gaseous GeH2(iBu), name: dihydrido(isobutyl)germanium / binary-encounter-Bethe (BEB) theory on G0W0 levels//ωB97X-D3(BJ) (remark: not checked against measurements) / peak position of the electron-impact ionization cross section 66 eV
gaseous SBr2, name: sulfur dibromide / binary-encounter-Bethe (BEB) theory on G0W0 levels//ωB97X-D3(BJ) (remark: not checked against measurements) / peak position of the electron-impact ionization cross section 60 eV
gaseous ZnF(OH), name: fluoro(hydroxo)zinc / binary-encounter-Bethe (BEB) theory on G0W0 levels//ωB97X-D3(BJ) (remark: not checked against measurements) / peak position of the electron-impact ionization cross section 116 eV
gaseous [GaF3]2, name: gallium trifluoride dimer / binary-encounter-Bethe (BEB) theory on G0W0 levels//ωB97X-D3(BJ) (remark: not checked against measurements) / peak position of the electron-impact ionization cross section 126 eV
gaseous SiBr(OMe)3, name: bromotrimethoxysilane / binary-encounter-Bethe (BEB) theory on G0W0 levels//ωB97X-D3(BJ) (remark: not checked against measurements) / peak position of the electron-impact ionization cross section 78 eV
gaseous In(O2CH), name: (formato)indium / binary-encounter-Bethe (BEB) theory on G0W0 levels//ωB97X-D3(BJ) (remark: not checked against measurements) / peak position of the electron-impact ionization cross section 88 eV
gaseous In(MeCp)Me, name: methyl(methylcyclopentadienyl)indium / binary-encounter-Bethe (BEB) theory on G0W0 levels//ωB97X-D3(BJ) (remark: not checked against measurements) / peak position of the electron-impact ionization cross section 70 eV
gaseous AlCl(AsH3), name: (arsine)chloroaluminium / binary-encounter-Bethe (BEB) theory on G0W0 levels//ωB97X-D3(BJ) (remark: not checked against measurements) / peak position of the electron-impact ionization cross section 56 eV
gaseous PGMEA, name: 1-methoxy-2-propyl acetate / binary-encounter-Bethe (BEB) theory on G0W0 levels//ωB97X-D3(BJ) (remark: not checked against measurements) / peak position of the electron-impact ionization cross section 82 eV
gaseous Sb(SiH3)3, name: tris(silyl)antimony / binary-encounter-Bethe (BEB) theory on G0W0 levels//ωB97X-D3(BJ) (remark: not checked against measurements) / peak position of the electron-impact ionization cross section 54 eV
gaseous SeMeBr, name: bromo(methyl)selenium / binary-encounter-Bethe (BEB) theory on G0W0 levels//ωB97X-D3(BJ) (remark: not checked against measurements) / peak position of the electron-impact ionization cross section 61 eV
gaseous SnMe4, name: tetramethyltin / binary-encounter-Bethe (BEB) theory on G0W0 levels//ωB97X-D3(BJ) (remark: not checked against measurements) / peak position of the electron-impact ionization cross section 66 eV
gaseous ZnMe(OPh), name: methyl(phenoxo)zinc / binary-encounter-Bethe (BEB) theory on G0W0 levels//ωB97X-D3(BJ) (remark: not checked against measurements) / peak position of the electron-impact ionization cross section 78 eV
gaseous allyl, name: allyl radical / binary-encounter-Bethe (BEB) theory on G0W0 levels//ωB97X-D3(BJ) (remark: not checked against measurements) / peak position of the electron-impact ionization cross section 72 eV
gaseous PMe2(NEtMe), name: (ethylmethylamino)dimethylphosphine / binary-encounter-Bethe (BEB) theory on Hartree-Fock orbitals with an ωB97M-V threshold (remark: not checked against measurements) / peak position of the electron-impact ionization cross section 72 eV
gaseous AsMe2(tBu), name: (tert-butyl)dimethylarsine / binary-encounter-Bethe (BEB) theory on Hartree-Fock orbitals with an ωB97M-V threshold (remark: not checked against measurements) / peak position of the electron-impact ionization cross section 70 eV
gaseous Mg(OAc)2, name: bis(acetato)magnesium / binary-encounter-Bethe (BEB) theory on G0W0 levels//ωB97X-D3(BJ) (remark: not checked against measurements) / peak position of the electron-impact ionization cross section 86 eV
gaseous ZnCl(NEtMe), name: chloro(ethylmethylamido)zinc / binary-encounter-Bethe (BEB) theory on G0W0 levels//ωB97X-D3(BJ) (remark: not checked against measurements) / peak position of the electron-impact ionization cross section 78 eV
gaseous tBuCl, name: tert-butyl chloride / binary-encounter-Bethe (BEB) theory on G0W0 levels//ωB97X-D3(BJ) (remark: not checked against measurements) / peak position of the electron-impact ionization cross section 72 eV
gaseous AlH2(NEtMe), name: (ethylmethylamido)dihydridoaluminium / binary-encounter-Bethe (BEB) theory on G0W0 levels//ωB97X-D3(BJ) (remark: not checked against measurements) / peak position of the electron-impact ionization cross section 69 eV
gaseous SbH2(NiPr2), name: (diisopropylamido)dihydridoantimony / binary-encounter-Bethe (BEB) theory on G0W0 levels//ωB97X-D3(BJ) (remark: not checked against measurements) / peak position of the electron-impact ionization cross section 68 eV
gaseous As(CF3)2, name: bis(trifluoromethyl)arsenic / binary-encounter-Bethe (BEB) theory on G0W0 levels//ωB97X-D3(BJ) (remark: not checked against measurements) / peak position of the electron-impact ionization cross section 106 eV
gaseous As(vinyl)2, name: divinylarsenic / binary-encounter-Bethe (BEB) theory on G0W0 levels//ωB97X-D3(BJ) (remark: not checked against measurements) / peak position of the electron-impact ionization cross section 65 eV
gaseous BH2(AsH3), name: (arsine)dihydridoboron / binary-encounter-Bethe (BEB) theory on G0W0 levels//ωB97X-D3(BJ) (remark: not checked against measurements) / peak position of the electron-impact ionization cross section 58 eV